Simulation summary

According to r²SCAN, L21 DyAg2In has a ρ of 9.82 g/cm^3, an E_compound − E_competing phases of -35 meV atom⁻¹ and a N(EF) of 0.33 per eV per atom.
At the PBE level, InTeI (P21/c) shows a ρ of 4.51 g/cm^3, an E_compound − E_competing phases of -42 meV atom⁻¹ and a cohesive energy Ec of 2.45 eV/atom. As measured, it has a density of 5.07 g/cm³ (monoclinic, experimental density, not X-ray).
At the r²SCAN level, Heusler LaAg2In shows a ρ of 8.35 g/cm^3, an E_compound − E_competing phases of 15 meV atom⁻¹, a cohesive energy Ec of 3.42 eV/atom and a N(EF) of 0.36 per eV per atom.
At the r2SCAN+rVV10 level, SrAl2Cl8 (C2/c) shows a ρ of 2.26 g/cm^3, an E_compound − E_competing phases of -8 meV atom⁻¹ and a cohesive energy Ec of 3.97 eV/atom.
At the r²SCAN level, Ni3B4 (Immm) shows a ρ of 6.65 g/cm^3, an E_compound − E_competing phases of 157 meV atom⁻¹, a cohesive energy Ec of 5.59 eV/atom and a N(EF) of 0.37 per eV per atom.
According to r²SCAN, LuW2B4 (Immm) has a ρ of 13.38 g/cm^3, an E_compound − E_competing phases of -3 meV atom⁻¹, a cohesive energy Ec of 6.99 eV/atom and a N(EF) of 0.16 per eV per atom.
At the r2SCAN+rVV10 level, LaY3P4 (R-3m) shows a ρ of 4.60 g/cm^3, an E_compound − E_competing phases of 14 meV atom⁻¹, a cohesive energy Ec of 5.79 eV/atom and a N(EF) of 0.07 per eV per atom.
At the PBE level, CsHgBi (Cmcm) shows a ρ of 5.96 g/cm^3, an E_compound − E_competing phases of 27 meV atom⁻¹ and a cohesive energy Ec of 1.42 eV/atom.
At the r2SCAN+U level, Ba2CrF6 (Cmce) shows a ρ of 5.18 g/cm^3 and an E_compound − E_competing phases of 34 meV atom⁻¹.
According to r²SCAN, YTa4C5 (I4/m) has a ρ of 12.27 g/cm^3, a cohesive energy Ec of 8.02 eV/atom and a N(EF) of 0.26 per eV per atom.
At the r2SCAN+U level, ahrensite (Fe2SiO4) shows a ρ of 4.82 g/cm^3. As measured, it has a density of 4.85 g/cm³ (spinel).
At the PBE level, Mn2RhPt (P4/mmm) shows a ρ of 12.12 g/cm^3, an E_compound − E_competing phases of -4 meV atom⁻¹, a cohesive energy Ec of 5.13 eV/atom and a N(EF) of 0.91 per eV per atom.
At the r²SCAN level, TlReF6 (R-3m) shows a ρ of 6.33 g/cm^3, an E_compound − E_competing phases of -39 meV atom⁻¹ and a cohesive energy Ec of 4.19 eV/atom.
According to r2SCAN+rVV10, BiSe (I-4) has a ρ of 7.26 g/cm^3, an E_compound − E_competing phases of 217 meV atom⁻¹, a cohesive energy Ec of 2.77 eV/atom and a N(EF) of 0.05 per eV per atom. Experiment gives BiSe (P-3m1) a density of 7.98 g/cm³.
At the r2SCAN+rVV10 level, CaPb3Se4 (Pm-3m) shows a ρ of 7.16 g/cm^3, an E_compound − E_competing phases of 10 meV atom⁻¹ and a cohesive energy Ec of 3.85 eV/atom.
According to r²SCAN, BaHgSn (P-6m2) has a ρ of 7.31 g/cm^3, a cohesive energy Ec of 2.59 eV/atom and a N(EF) of 0.32 per eV per atom.